According to RPBE//rev-vdW-DF2, dissociation of adsorbed Al(hfac)(CH3) into adsorbed Al(CH3) and adsorbed hfac on Rh(100) (hfac: hexafluoroacetylacetonate) has an energy barrier for the surface reaction from the adsorbed initial state of 0.95 eV.

According to r2SCAN+rVV10//rev-vdW-DF2, the reaction N2H4* → 2 NH2* on Ru(0001) precovered with 1.3 hfac per nm² (1.59 nm² cell, hfac: hexafluoroacetylacetonate) (remark: the same calculation in rev-vdW-DF2 missed its lab check on clean surfaces' barriers) has an energy barrier for the surface reaction from the adsorbed initial state of 0.72 eV and a transition-state energy relative to the separately adsorbed products of 1.82 eV.